formula & system & theory & remark & E$_{vac}$ − E$_{CBM}$(bulk) averaged over both faces [eV] \\
\hline
a free-standing (010) film of 6 cation layers cut from antipolar orthorhombic (Pbca) HfO2 & indexed on a 10.0 × 5.2 × 5.0 Å cell, bare & r2SCAN+rVV10 & not checked against measurements; the k-mesh can miss a band edge & 4.37 \\
free-standing ($\bar{1}$01) slab of monoclinic (P21/c) Hf$_{0.5}$Zr$_{0.5}$O$_{2}$ with 8 cation layers & alternating planes of hafnium and zirconium, oxygen atoms added as peroxide, 3 on each face per 35 Å² cell & one-shot HSE06 on r2SCAN+rVV10 orbitals and geometries & not checked against measurements; the k-mesh can miss a band edge & 3.75 \\